| crystal | symmetry | case | theory | r_min(Ir–As), charge state q = -1 [angstrom] | off-centre displacement of the Ir atom at charge -1 [angstrom] |
|---|---|---|---|---|---|
| CuAu-ordered AlGaAs₂ | P4̄m2, #115 | point defect Ir_Ga, ordered alloy | hybrid DFT (HSE06) | 2.42 | 0.01 |